Calculated properties

triclinic Mn5Br12 in P1 by r2SCAN+U+rVV10 => formation energy -1.05 eV/atom
monoclinic La2NiGaO6 in C2/m by r2SCAN+U => largest atomic moment 1.06 μB, magnetisation 0.10 T
rhombohedral NaNiMoF6 in R3 by r2SCAN+U => largest atomic moment 1.76 μB, magnetisation 0.00 T, lead of parallel spins over the best other order -4.5 meV per magnetic atom
orthorhombic MgMnS2 in Pbcn, element: Mn by r2SCAN+U+V (U and V by linear response) => largest moment of an atom by r2SCAN+U+V 4.51 μB
rhombohedral Tl2Ti(BO3)2 in R-3 by r2SCAN+rVV10 => formation energy -2.36 eV/atom
cubic In3NbTe4 in I-43m by HSE06 => volume 35.3 Å³/atom
hexagonal NaSrP in P63/mmc by LAK => calculated least direct gap 1.87 eV
triclinic NH4SF3 in P1 by r2SCAN+D4 => formation energy -1.02 eV/atom
Na5Co2F12 in P1 by PBE+U (remark: the magnetic order is undecided) => magnetic moment 0.05 μB/atom
hexagonal ThGaAl in P63/mmc by r2SCAN => volume 22.7 Å³/atom
(C6H8O4)(Br2) in P-1 by r2SCAN+D4 => formation energy -0.40 eV/atom
orthorhombic B4CO4 in Cmc21 by HSE06 => calculated band gap 7.81 eV